Calculated properties

the aqueous cleavage of the Si-O bond of Si(OH)F2-OSiH3 (a cluster model of SiO2) by HF, 4 further explicit waters, etchant at 1 mol/L, associative path / ωB97M-V/C-PCM//B3LYP-D4 (remark: this method missed its lab check) / Gibbs energy barrier at 25 °C (largest rise from the reactants or any minimum reached first): 48.7 kJ/mol / log10 of the Eyring rate per bond in s⁻¹ (25 °C, 1 mol/L of etchant): 4.3
aqueous cleavage of the Ga-O bond of [Ga(OH)3-OSi(OH)3]⁻ (a cluster model of a silicate of Ga) by H2O2 (keeping its O-O bond), alternative path (not the lowest found) with the incoming ligand adding to the metal first, 3 extra explicit waters, 1 M etchant / ωB97M-V/SMD//B3LYP-D4 (remark: this method missed its lab check; the metal has fewer neighbors than in many solids, so may react far more easily than its film; the metal may hold too few waters; ωB97M-V's barriers on metals are below measured ones; forms with a further bridge, which can be much lower, were left out) / Gibbs energy barrier at 25 °C (largest rise from the reactants or any minimum reached first): 74.6 kJ/mol